DFT results

Formula  Method  Remark  ΔE$_{rxn}$ (species adsorbed separately) [eV]
the reaction AlHI2* → AlI2* + H* on Al/Cu-terminated η2-CuAl(001) (axes b < c < a)  rev-vdW-DF2  this method puts whole depositions too far uphill  0.12
the reaction H2* + I* → HI* + H* on Sc/Si-terminated ScSi(010) (axes c < a < b)  r2SCAN+rVV10//rev-vdW-DF2  not checked against measurements  2.01